{"formula": "PdNiGeSi", "sg": "Pmc2_1, no. 26", "case": "Pt substituting for Ni, 1 in every 8 substituted", "xc": "DFT-PBEsol", "density of states within about 0.4 eV of the Fermi energy [states/eV per atom]": 0.288}
{"formula": "C14 CaMg2", "xc": "DFT-PBEsol", "remark": "doubtful", "density of states within about 0.4 eV of the Fermi energy [states/eV per atom]": 0.729}
{"formula": "NbW3Se8", "sg": "Pmm2, no. 25", "case": "Mo substituting for W (site 3 of 3), 1 in every 6 substituted", "xc": "PBE+D3(BJ)", "remark": "doubtful", "density of states within about 0.4 eV of the Fermi energy [states/eV per atom]": 0.267}
{"formula": "In3Al3N4P2", "sg": "P3m1, no. 156", "case": "neutral In-on-Al antisite (next to 3 N and 1 P), 36-atom supercell", "xc": "DFT (r2SCAN)", "density of states within about 0.4 eV of the Fermi energy [states/eV per atom]": 0.073}
{"formula": "IrWO5", "sg": "Pm, no. 6", "xc": "DFT-PBEsol", "density of states within about 0.4 eV of the Fermi energy [states/eV per atom]": 0.273}
{"formula": "HfZr2TiSi4", "sg": "Pm, no. 6", "case": "Nb substituting for Zr (site 1 of 2), Nb doping level: 25%", "xc": "PW91", "density of states within about 0.4 eV of the Fermi energy [states/eV per atom]": 0.379}
{"formula": "TiMoS4", "sg": "P-6m2", "xc": "PBE+D3(BJ)", "remark": "doubtful", "density of states within about 0.4 eV of the Fermi energy [states/eV per atom]": 0.212}
{"formula": "TiPtSe3Te", "case": "isolated sheet", "xc": "DFT-PBEsol", "remark": "doubtful", "density of states within about 0.4 eV of the Fermi energy [states/eV per atom]": 0.239}
{"formula": "alpha-Pt2Si", "case": "Ni substituting for Pt, 1 in every 16 substituted", "xc": "DFT-PBEsol", "density of states within about 0.4 eV of the Fermi energy [states/eV per atom]": 0.289}
{"formula": "Sc6NiTe2", "sg": "P31m, no. 157", "case": "Se substituting for Te, 1 in every 6 substituted", "xc": "vdW-DF-cx", "density of states within about 0.4 eV of the Fermi energy [states/eV per atom]": 1.088}
{"formula": "CrSi2-type NbGe2", "xc": "DFT (LDA)", "density of states within about 0.4 eV of the Fermi energy [states/eV per atom]": 0.359}
{"formula": "K2Pb7", "sg": "P-3m1, no. 164", "xc": "DFT-PBE", "density of states within about 0.4 eV of the Fermi energy [states/eV per atom]": 0.529}
{"formula": "Zr2AlC MAX phase", "case": "neutral vacant C site, 32-atom supercell", "xc": "DFT-PBEsol", "density of states within about 0.4 eV of the Fermi energy [states/eV per atom]": 0.485}
{"formula": "Sn2S3Te", "sg": "P3m1, no. 156", "xc": "PBE+D3", "density of states within about 0.4 eV of the Fermi energy [states/eV per atom]": 0.258}
{"formula": "Ti4GeSi7", "sg": "C2", "xc": "BLYP", "density of states within about 0.4 eV of the Fermi energy [states/eV per atom]": 0.371}
{"formula": "MoN", "sg": "P6_3/mmc, no. 194", "xc": "DFT-PBE", "density of states within about 0.4 eV of the Fermi energy [states/eV per atom]": 0.445}
{"formula": "CGe4Si7", "sg": "Cm, no. 8", "case": "neutral vacant Si site (site 3 of 7), 36-atom supercell", "xc": "GFN1-xTB (tight binding)", "density of states within about 0.4 eV of the Fermi energy [states/eV per atom]": 0.270}
{"formula": "hcp Zn", "sg": "P6_3/mmc, no. 194", "case": "(11-20)-oriented surface, t_film = 9.2 Å", "xc": "DFT-PBE", "remark": "doubtful", "density of states within about 0.4 eV of the Fermi energy [states/eV per atom]": 0.384}
{"formula": "KTiPBr2", "sg": "P-6m2, no. 187", "case": "Se substituting for P, 1 in every 7 substituted", "xc": "DFT-PBEsol", "density of states within about 0.4 eV of the Fermi energy [states/eV per atom]": 0.268}
{"formula": "TiMo2ReS8", "sg": "Pmm2, no. 25", "case": "neutral vacant S site (next to 1 Mo and 2 Ti), 24-atom supercell", "xc": "optB88-vdW", "density of states within about 0.4 eV of the Fermi energy [states/eV per atom]": 0.381}
{"formula": "Hf2Zr3Al", "sg": "R32, no. 155", "case": "Sc substituting for Hf, 1 in every 8 substituted", "xc": "DFT-PBEsol", "density of states within about 0.4 eV of the Fermi energy [states/eV per atom]": 0.958}
{"formula": "HfZr3N4", "sg": "Pm-3m", "xc": "DFT-PBEsol", "density of states within about 0.4 eV of the Fermi energy [states/eV per atom]": 0.322, "isotropic shear modulus μ (Hill approximation) [GPa]": 161.8, "E_VRH [GPa]": 406.1, "max. Γ phonon freq. (computed cell) [cm⁻¹]": 510.5, "mixing energy relative to ZrN and HfN in the Fm-3m structure [meV atom⁻¹]": 2.172, "Poisson's ratio (Voigt–Reuss–Hill average)": 0.255}
{"formula": "WTaS4", "sg": "P-3m1, no. 164", "xc": "optB88-vdW", "density of states within about 0.4 eV of the Fermi energy [states/eV per atom]": 0.321}
{"formula": "TaSiC2", "sg": "R3m", "xc": "optB88-vdW", "density of states within about 0.4 eV of the Fermi energy [states/eV per atom]": 0.345}